DFT results

[r2SCAN with HSE06 band edges] Ta2RuPtSn2 in I-42d, Ga on Sn's site: (0/-) defect level above the top of the valence band = 0.02 eV, (0/-) defect level below the bottom of the conduction band = 1.43 eV